DFT results

compound  space group  system  experiment  method  remark  effective mass of electrons [m_0]
CaSb$_{2}$F$_{12}$  P-1, No. 2  -  -  r2SCAN+D3(BJ)  -  0.87
InSbSe  Pm, No. 6  ultrathin sheet, layer count 2  -  HISS  -  0.25
Fr3K2AgSb2  R-3m  -  -  TASK  -  0.25
barium copper oxide Ba$_{2}$Cu$_{2}$O$_{3}$  C2/m, No. 12  -  -  SG4  -  0.85
ZrSnGeSiO$_{8}$  Pm, No. 6  -  -  r2SCAN  -  0.46
rutile SnO2  P42/mnm  -  electron mass 0.3 m_e (density-of-states)  HSE06  -  0.23
Nb-Fe-Ni-Sn compound Nb$_{2}$FeNiSn$_{2}$  I-42d, No. 122  -  -  PBEsol  -  0.82
CdHg$_{2}$C$_{3}$N$_{6}$  C2/m, No. 12  -  -  SCAN+rVV10  -  0.64
Rb$_{2}$CuAgHfTe$_{4}$  C222, No. 21  -  -  PBEsol  -  0.50
ordered YAgTe$_{1.5}$Se$_{0.5}$  P-3m1, No. 164  -  -  PBEsol  doubtful: the gap is so narrow that the bands may be inverted  0.26
magnesium silver gallium selenide Mg$_{2}$AgGaSe$_{4}$  I-42m, No. 121  -  -  r2SCAN  -  0.17
WTe2  P-6m2  -  -  TASK  -  0.43
Be2HgZnTe4  P3m1  -  -  vdW-DF3-opt1  -  0.10
Ba3SrO4  Amm2  -  -  PBEsol  -  0.44
calcium thallium iodide CaTlI$_{3}$  P2$_{1}$/m, No. 11  ultrathin sheet, layer count 2  -  r2SCAN+rVV10  -  0.92
kermesite (antimony oxysulfide)  -  ultrathin sheet, layer count 2  -  r2SCAN+D3(BJ)  -  1.15
CoRh3Te4Br4  R3m  -  -  HISS  -  0.49
Sn3Si3N8  Cc  -  -  HSE06  -  0.35
ordered Ba$_{0.75}$Ca$_{0.25}$Te$_{0.25}$Se$_{0.75}$  Amm2, No. 38  -  -  r2SCAN  doubtful  0.42
LiAg$_{3}$Cu$_{2}$P$_{2}$S$_{8}$  C2, No. 5  -  -  r2SCAN  -  0.26
In$_{5}$P$_{3}$S$_{3}$  Pmm2, No. 25  -  -  PBEsol  -  0.12
Li$_{2}$SeI$_{6}$  R-3, No. 148  -  -  rVV10  -  0.66
Al$_{2}$In$_{4}$N$_{5}$As  Cm, No. 8  -  -  r2SCAN  -  0.09
HfZrTi2S8  C2/m  -  -  r2SCAN+D3(BJ)  doubtful  0.61